Calculated properties

At the r2SCAN molecular dynamics level, the recoil ejection of O from the surface of bare hexagonal La2O3(0001) (kick along the outward normal to the O atom, which has 3 O-La bonds to the surface and is outermost, 1.20 nm² cell at 0 K) (remark: not checked against measurements) shows an outward kinetic energy left to the O once it has escaped (estimated after a recoil of 10.56 eV) of 0.45 eV and an outward kinetic energy left to the O once it has escaped (estimated after a recoil of 13.87 eV) of 3.82 eV. At the r2SCAN molecular dynamics level, the recoil ejection of O from the surface of Ir(111), with a quarter layer of O in fcc hollows (2×2) (kick along the outward normal to the O atom, which has 3 O-Ir bonds to the surface and is outermost, 1.02 nm² cell at 0 K) (remark: not checked against measurements) shows an outward kinetic energy left to the O once it has escaped (estimated after a recoil of 4.96 eV) of 0.13 eV and an outward kinetic energy left to the O once it has escaped (estimated after a recoil of 7.01 eV) of 2.19 eV. At the r2SCAN molecular dynamics level, the recoil ejection of O from the surface of initially bare cubic TaN(100), then modified (added O: 2.6 per nm²) (kick along the outward normal to the O atom, which has 1 O-Ta bond to the surface and is outermost, 0.77 nm² cell at 0 K) (remark: not checked against measurements; r2SCAN probably overstates the slab's magnetism) shows an outward kinetic energy left to the O once it has escaped (estimated after a recoil of 9.244 eV) of 0.31 eV and an outward kinetic energy left to the O once it has escaped (estimated after a recoil of 12.38 eV) of 3.53 eV.